{"compound": "Lu2Cd2O5", "space_group": "Cmcm", "method": "DFT-HSE06", "net magnetic moment [μB per atom]": 0.00}
{"compound": "TaCuSi", "space_group": "Pnma", "system": "no spin", "method": "DFT-r2SCAN", "volume [Å³ per atom]": 13.8}
{"compound": "CrO(SO4)", "space_group": "Cm", "method": "r²SCAN+U", "net magnetic moment [μB per atom]": 0.00}
{"compound": "Mg₅Ni₃Mn₂O₉", "space_group": "P4/mmm, no. 123", "method": "DFT-r2SCAN", "density [g/cm³]": 5.01, "energy above competing phases [meV/atom]": 102, "cohesive energy [eV/atom]": 5.02, "states at Fermi level [per eV per atom]": 0.04}
{"compound": "D022 VAl3", "space_group": "I4/mmm", "method": "DFT-r2SCAN", "density [g/cm³]": 3.79, "energy above competing phases [meV/atom]": -109, "cohesive energy [eV/atom]": 4.20, "states at Fermi level [per eV per atom]": 0.17}
{"compound": "PaUTi", "space_group": "P-6m2", "method": "DFT-r2SCAN", "remark": "the magnetic order is undecided", "largest atomic moment [μB]": 0.58, "magnetisation [T]": 0.09, "size of the spin polarisation at Fermi level [%]": 8, "lead of parallel spins over the best other order [meV per magnetic atom]": 3}
{"compound": "Ti₂FeCo₆Ge₃", "space_group": "Immm, no. 71", "method": "DFT-r2SCAN", "density [g/cm³]": 8.33, "energy above competing phases [meV/atom]": 12, "cohesive energy [eV/atom]": 4.89, "states at Fermi level [per eV per atom]": 0.21}
{"compound": "CsNaTiO3", "space_group": "Cmcm", "method": "DFT-PBE", "formation energy [eV per atom]": -2.41}
{"compound": "NiTeO₃·H₂O", "space_group": "Cmc2₁, no. 36", "method": "r²SCAN+U", "volume [Å³ per atom]": 13.2}
{"compound": "Cs4Sn5", "space_group": "I4", "method": "r²SCAN+rVV10", "volume [Å³ per atom]": 58.5}
{"compound": "LiMnSb", "space_group": "P4₂22, no. 93", "method": "DFT-r2SCAN", "volume [Å³ per atom]": 22.3}
{"compound": "KLaF₄", "space_group": "Pnma, no. 62", "method": "r²SCAN0", "calculated least direct gap [eV]": 10.71, "density [g/cm³]": 4.50, "energy above competing phases [meV/atom]": -40}
{"compound": "GdCuGe", "space_group": "P63/mmc", "method": "DFT-r2SCAN", "volume [Å³ per atom]": 19.6}
{"compound": "PrHCl₂", "space_group": "P6₃/mmc, no. 194", "method": "optB86b-vdW", "remark": "4f levels left out", "exfoliation energy [meV/Å²]": 15.9, "depth of a free layer's highest filled level below the vacuum's [eV]": 7.62, "calculated excess of a free layer's least direct gap over its band gap [eV]": 0.08, "calculated excess of a free layer's band gap over the crystal's [eV]": 0.31, "step in the vacuum level across a free layer [eV]": 0.00}
{"compound": "Ba₂NiCl₆", "space_group": "Fm-3m, no. 225", "method": "DFT-PBE", "formation energy [eV per atom]": -1.91}
{"compound": "GeSiS4", "space_group": "I222", "method": "r²SCAN+rVV10", "formation energy [eV per atom]": -0.55}